PBEsol predicts that monoclinic Rb₂AuCuO₂ (C2/m, monoclinic) has a GH of 7.53 GPa, a Hill-averaged Young's modulus of 20.16 GPa, a νH of 0.339, a longitudinal sound velocity vl (polycrystalline) of 2.460 km/s and a polycrystalline shear wave velocity of 1.215 km/s.